First-principles data

compound, system, method, remark, energy relative to the mean of the two neighbouring charge states (positive if this form is never stable) [eV]
melt-quenched amorphous InGaZnO4 (quench rate 3 K/ps), "O vacancy holding one H (charge 0; as H on metal; the missing O was bonded to 3 In; nearest metals In at 2.1 Å, In at 2.1 Å, In at 2.2 Å, Zn at 2.9 Å and Ga at 3.5 Å)", HSE, not checked against measurements; a learned potential made the glass; it may ionize in a larger cell, 0.74